When the exit-channel complex of the gas-phase NbH₂F₃ + SiH₄ → NbH₃F₂ + SiH₃F ligand exchange (singlet state) is calculated with ωB97X-D3(BJ), the r(Si–F) for the bond made in the reaction is 1.64 angstrom and the Mayer bond order for the silicon–fluorine bond established in the course of the reaction is 0.89.